Computed values

| formula | symmetry | theory | result |
|---|---|---|---|
| Ce$_{2}$HfSe$_{5}$ | Pnma | DFT (r2SCAN) | sizes of spin moments (with spin-orbit coupling, Ce) 0.99 μB; net spin moment (with spin-orbit coupling) 1.98 μB per formula unit |
| C$_{13}$H$_{17}$N$_{7}$O | P$\bar{1}$ | r²SCAN+rVV10 | hole mass (at 5° from b) 12 m_e; hole mass (at 26° from [10−1]) 32 m_e |
| CaIrB | P$\bar{6}$m2 | DFT (r2SCAN) | wavelength (dip in reflectance) 700 nm; reflectance (dip in reflectance) 21 % |
| Cr$_{4}$Mn$_{2}$Al$_{3}$C$_{3}$ | C2/c | DFT (r2SCAN) | plasma frequency 1.42 eV; rms Fermi velocity 1.75 ×10⁵ m/s; resistivity times mean free path 50.0 ×10⁻¹⁶ Ω m²; lowest plasma frequency 0.59 eV; highest plasma frequency 1.71 eV; resistivity times mean free path along best axis 36.0 ×10⁻¹⁶ Ω m² |